Calculated properties

Compound	Symmetry	Functional	ΔEf [eV atom⁻¹]
GaYBa2O5	P2_1/c	r²SCAN	-3.03
FeCoBe6	Fm-3m	r²SCAN	-0.16
CoFeWVSi2	Pmc2_1	GGA-PBEsol	-0.53
Al2BC	P3m1	r²SCAN	0.10
PdNa2H6	Fm-3m	r2SCAN+rVV10	-0.24
Sc4B4CO	R3m	GGA-PBEsol	-1.28
NaCa2GdFe4Ti8O24	Pmm2	r2SCAN+U	-2.98
Mo2Al2BiSmO12	P-3	r2SCAN+U	-2.54
Al9Fe3Sr2	Cmcm	r²SCAN	-0.14
Be2LiCsI3Cl3	P1	r2SCAN+rVV10	-1.48
GaSbTe	R-3m	HSE06+D3	-0.22
Hf5Se8	C2/m	r2SCAN+rVV10	-1.48